When an O atom (bonded to 2 In and 1 Ga; 3.25 Å from the defect) at an O vacancy holding two H (charge +2; as one H on metal and a hydroxyl; the missing O was bonded to 2 In and 1 Zn; nearest metals In at 2.0 Å, In at 2.3 Å, Zn at 2.7 Å, Ga at 3.4 Å and Ga at 3.6 Å) in amorphous InGaZnO4 is calculated with HSE06 on r2SCAN geometries (remark: such values missed their lab check; a learned potential made the glass; the structure isn't a minimum in HSE06), the quadrupole coupling C_Q of ¹⁷O is 4.43 MHz.